Li3Ca2MoO6 [C2/m] was studied in HSE06, where its theoretical least direct gap equals 1.85 eV.

Within HSE06, LiBa$_3$TaO$_6$ [R-3c] is found to have a theoretical least direct gap of 4.86 eV, a theoretical band gap with spin-orbit coupling of 4.86 eV and a theoretical least direct gap with spin-orbit coupling of 4.86 eV.

MgHgSe$_2$ [Cm] was studied in HSE06, where its theoretical least direct gap equals 1.50 eV, its theoretical band gap with spin-orbit coupling equals 1.41 eV and its theoretical least direct gap with spin-orbit coupling equals 1.41 eV.

C$_7$H$_{10}$N$_2$O$_2$ [P-1] was studied in HSE06, where its theoretical least direct gap equals 5.88 eV and its theoretical band gap with spin-orbit coupling equals 5.86 eV.